## hydroxylated m-ZrO<sub>2</sub>(-111) at a bridging OH coverage of 4.5 nm⁻², surface O atom (bonded to 3 Zr, and to Si of the adsorbate; 1.1 Å below the adsorbate-free surface's top heavy atom) beside intact adsorbed SiH2(NEt2)2, adsorbed at a surface density of 0.75 × 10¹⁴ per cm²
r2SCAN on r2SCAN+rVV10 geometries results
remark: a bond of the surface opens
Bader charge on O in the ground state: -1.51 e
Bader charge of O with the core hole (hole charge included): -0.92 e

## fluorinated monoclinic HfO<sub>2</sub>(001) surface with 7.6 bridging F atoms per nm², O atom (bonded to C, and to Hf of the surface; accepting an H bond from O) of intact adsorbed acetylacetone (enol), adsorbed at a surface density of 0.95 × 10¹⁴ per cm²
r2SCAN on r2SCAN+rVV10 geometries results
remark: one of several forms of this termination; the surface is metastable, as it has a lower form
Bader charge on O in the ground state: -1.24 e
Bader charge of O with the core hole (hole charge included): -0.75 e
Bader electrons gained by the adsorbate upon core-hole creation (overestimates the charge transfer): 0.13

## hydroxylated hexagonal La2O3(0001), with 10.0 OH per nm², O atom (in C7H12NOZr; bonded to H and Zr; accepting 2 H bonds from O) of the adsorbed product of the step O-Zr(C5H5)(NMe2)2* + H2O → O-Zr(C5H5)(NMe2)(OH)* + HNMe2 (earlier: ZrCp(NMe2)3 binds at O-H and loses NMe2 as HNMe2), coverage 0.83 per nm²
r2SCAN on r2SCAN+rVV10 geometries results
remark: one of several forms of this termination; the surface is metastable, as it has a lower form; the product may have lower forms
Bader charge on O in the ground state: -1.29 e

## hydroxylated α-Al2O3(0001), with 15.3 bridging OH per nm², surface O atom (bonded to H and 2 Al, and to Al of the adsorbate; level with the adsorbate-free surface's top heavy atom) beside the adsorbed product of the step O-AlMeCl* + O3 → O-AlCl(CH2-OOOH)* (earlier: AlMe2Cl monomer binds at O-H and loses Me as CH4), coverage 0.73 per nm²
r2SCAN on r2SCAN+rVV10 geometries results
remark: the product may have lower forms
Bader charge on O in the ground state: -1.51 e
Bader charge of O with the core hole (hole charge included): -0.95 e

## β-Ga2O3 in C2/m, Sn on Ga's site next to interstitial H, charge 0, on the Ga site with 6 O at 1.94 to 2.07 Å
DFT-r2SCAN results
mean QTAIM charge q(O) of 2 atoms 3.5 Å from the centre of the defect: -1.30 e
mean QTAIM charge q(Ga) of 2 atoms 3.9 Å from the centre of the defect: 2.00 e
Bader effective charge of an individual Ga atom at a distance of 4.2 Å from the defect center: 1.99 e

## α-cristobalite SiO<sub>2</sub>(101) surface with 4.9 single silanol groups per nm², surface O atom (bonded to H and Si, and to Al of the adsorbate; donating an H bond to O; 0.1 Å below the adsorbate-free surface's top heavy atom) beside intact adsorbed AlI3, adsorbed at a surface density of 0.61 × 10¹⁴ per cm²
r2SCAN on r2SCAN+rVV10 geometries results
Bader charge on O in the ground state: -1.58 e
Bader charge of O with the core hole (hole charge included): -0.97 e